1. single silver adatom on tantalum (110) subjected to 3% in-plane biaxial compression: r2SCAN+rVV10 shortest distance to an Ta atom at the transition state of the lowest-barrier hop 2.72 Å, adatom height at the transition state of the easiest hop, relative to the clean surface's outermost atom 2.28 Å, Bader charge at the saddle point of the lowest-barrier hop -0.33 e, magnitude of the adatom's Hirshfeld spin moment at the transition state of the lowest-barrier hop 0.00 μ_B